Hf<sub>3</sub>ZrTi<sub>2</sub>Au<sub>3</sub>Cu<sub>3</sub> (Cmm2), uniaxial strain ε = +1.2% along [001]
functional: GGA-PBEsol
atomic volume: 16.9 Å3/atom